crystal & symmetry & system & theory & EA [eV] \\
\hline
rubidium calcium trichloride (RbCaCl₃) & R3c & (112̄0) surface, 7.5 Å film & DFT-r2SCAN & 1.7 \\
RbSrSb & P4/nmm & (100) surface, 8.4 Å film & DFT-r2SCAN & 2.4 \\